Computed values

formula	case	theory	remark	relative energy (polar Pca2_1 film = 0) [meV per formula unit]
Mg-doped monoclinic HfO2 (P21/c) with Mg on 3.12% of cation sites and charge-compensating vacancies on 1.56% of O sites	epitaxial constraint: polar phase (111), biaxial strain 0%, orientation of lowest energy for this phase, 1 SQS, Hf31MgO63	PBEsol	not checked against measurements; the monoclinic phase is strongly distorted	34.2
HfO2 (Pca2₁) doped with Ti at 6.25% of the cation sublattice	epitaxial constraint: polar phase (111), biaxial strain -3%, orientation of lowest energy for this phase, 1 SQS, Hf30Ti2O64	HSE06 on r²SCAN+rVV10 geometries	not checked against measurements	-1.0
ZrO2, tetragonal, S.G. P42/nmc, 6.25% of cation sites occupied by Ce	epitaxial constraint: polar phase (111), biaxial strain +3%, orientation of lowest energy for this phase, 1 SQS, Zr30Ce2O64	HSE06 on r²SCAN+rVV10 geometries	the same calculation in r2SCAN+rVV10 missed its lab check; the tetragonal cell is distorted, and is tetragonal only on average	-1.0
antipolar o-ZrO2 (Pbca) with 6.25% Al cation substitution compensated by 1.56% vacancies on the O sublattice	epitaxial constraint: polar phase (001), biaxial strain -1%, orientation of lowest energy for this phase, 1 SQS, Zr30Al2O63	r2SCAN	not checked against measurements	5.6
monoclinic (P21/c) ZrO2 with Sc on 6.25% of the cation sites and compensating vacancies on 1.56% of the O sites	clamped to the polar phase's (111) plane at -1% biaxial strain, in its own lowest orientation, one quasi-random Zr30Sc2O63 cell	r2SCAN	not checked against measurements; the monoclinic phase is strongly distorted	9.5
noncentrosymmetric orthorhombic Pca2₁ polymorph of HfO2	epitaxially strained to the (111) plane of the polar phase at -2% biaxial strain, in its own lowest-energy orientation	r²SCAN+rVV10	not checked against measurements	0.0
Ca-doped polar orthorhombic HfO2 (Pca2₁) with Ca on 3.12% of cation sites and charge-compensating vacancies on 1.56% of O sites	epitaxial constraint: polar phase (001), biaxial strain -1%, orientation of lowest energy for this phase, 1 SQS, Hf31CaO63	HSE06 on r²SCAN+rVV10 geometries	not checked against measurements	0.0
antipolar orthorhombic (Pbca) Hf0.5Zr0.5O2 with Ti on 6.25% of the cation sites	clamped to the polar phase's (001) plane at +1% biaxial strain, in its own lowest orientation, one quasi-random Hf15Zr15Ti2O64 cell	PBEsol	not checked against measurements	-12.0
tetragonal (P42/nmc) HfO2 with Ba on 3.12% of the cation sites and compensating vacancies on 1.56% of the O sites	clamped to the polar phase's (111) plane at -2% biaxial strain, in its own lowest orientation, one quasi-random Hf31BaO63 cell	PBEsol	the same calculation in r2SCAN+rVV10 missed its lab check; the tetragonal cell is distorted, and is tetragonal only on average	27.8
antipolar orthorhombic (Pbca) Hf0.5Zr0.5O2	clamped to the polar phase's (111) plane at -1% biaxial strain, in its own lowest orientation, one quasi-random Hf16Zr16O64 cell	PBEsol	not checked against measurements	-16.7
monoclinic (P21/c) Hf0.5Zr0.5O2 with Mg on 3.12% of the cation sites and compensating vacancies on 1.56% of the O sites	clamped to the polar phase's (001) plane at +2% biaxial strain, in its own lowest orientation, one quasi-random Zr16Hf15MgO63 cell	PBEsol	not checked against measurements	-85.1
monoclinic (P21/c) Hf0.5Zr0.5O2 with La on 6.25% of the cation sites and compensating vacancies on 1.56% of the O sites	clamped to the polar phase's (001) plane at -2% biaxial strain, in its own lowest orientation, one quasi-random Hf15Zr15La2O63 cell	r²SCAN+rVV10	not checked against measurements	-3.4
polar orthorhombic (Pca21) Hf0.5Zr0.5O2 with Ca on 3.12% of the cation sites and compensating vacancies on 1.56% of the O sites	clamped to the polar phase's (001) plane at -2% biaxial strain, in its own lowest orientation, one quasi-random Zr16Hf15CaO63 cell	r2SCAN	not checked against measurements	-23.7
HfO2, tetragonal, S.G. P42/nmc, 6.25% of cation sites occupied by Ce	epitaxial constraint: polar phase (111), biaxial strain +1%, orientation of lowest energy for this phase, 1 SQS, Hf30Ce2O64	PBEsol	the same calculation in r2SCAN+rVV10 missed its lab check; the tetragonal cell is distorted, and is tetragonal only on average	52.6
noncentrosymmetric orthorhombic Pca2₁ polymorph of ZrO2	epitaxially strained to the (001) plane of the polar phase at +3% biaxial strain, in its own lowest-energy orientation	PBEsol	not checked against measurements	-18.0
tetragonal (P42/nmc) HfO2 with Al on 6.25% of the cation sites and compensating vacancies on 1.56% of the O sites	clamped to the polar phase's (001) plane at -3% biaxial strain, in its own lowest orientation, one quasi-random Hf30Al2O63 cell	r²SCAN+rVV10	this method missed its lab check; the tetragonal cell is distorted, and is tetragonal only on average	-3.2
polar orthorhombic (Pca21) Hf0.5Zr0.5O2 with Gd on 6.25% of the cation sites and compensating vacancies on 1.56% of the O sites	clamped to the polar phase's (001) plane at -2% biaxial strain, in its own lowest orientation, one quasi-random Hf15Zr15Gd2O63 cell	HSE06 on r²SCAN+rVV10 geometries	not checked against measurements	-27.4
Mg-doped monoclinic ZrO2 (P21/c) with Mg on 3.12% of cation sites and charge-compensating vacancies on 1.56% of O sites	epitaxial constraint: polar phase (111), biaxial strain +3%, orientation of lowest energy for this phase, 1 SQS, Zr31MgO63	r2SCAN	not checked against measurements; the polar phase is strongly distorted	-47.0
polar orthorhombic (Pca21) HfO2 with Si on 6.25% of the cation sites	clamped to the polar phase's (001) plane at 0% biaxial strain, in its own lowest orientation, one quasi-random Hf30Si2O64 cell	HSE06 on r²SCAN+rVV10 geometries	not checked against measurements	0.0
titanium-doped ZrO2, antipolar orthorhombic phase (Pbca), dopant concentration 6.25% of cation sites	epitaxial constraint: polar phase (111), biaxial strain +3%, orientation of lowest energy for this phase, 1 SQS, Zr30Ti2O64	r²SCAN+rVV10	not checked against measurements; the polar phase is strongly distorted	27.8
tetragonal (P42/nmc) Hf0.5Zr0.5O2 with Ga on 6.25% of the cation sites and compensating vacancies on 1.56% of the O sites	clamped to the polar phase's (111) plane at +2% biaxial strain, in its own lowest orientation, one quasi-random Hf15Zr15Ga2O63 cell	HSE06 on r²SCAN+rVV10 geometries	the same calculation in r2SCAN+rVV10 missed its lab check; the tetragonal cell is distorted, and is tetragonal only on average	7.0
Ba-doped polar orthorhombic ZrO2 (Pca2₁) with Ba on 3.12% of cation sites and charge-compensating vacancies on 1.56% of O sites	epitaxial constraint: polar phase (111), biaxial strain +2%, orientation of lowest energy for this phase, 1 SQS, Zr31BaO63	PBEsol	not checked against measurements	0.0
germanium-doped Hf0.5Zr0.5O2, antipolar orthorhombic phase (Pbca), dopant concentration 6.25% of cation sites	epitaxial constraint: polar phase (111), biaxial strain -1%, orientation of lowest energy for this phase, 1 SQS, Hf15Zr15Ge2O64	PBEsol	not checked against measurements	0.2
tetragonal P42/nmc Hf0.5Zr0.5O2 with Y substituting 6.25% of the cation sites and charge-compensating vacancies on 1.56% of the O sites	epitaxial constraint: polar phase (001), biaxial strain -3%, orientation of lowest energy for this phase, 1 SQS, Hf15Zr15Y2O63	r2SCAN	the same calculation in r2SCAN+rVV10 missed its lab check	-4.9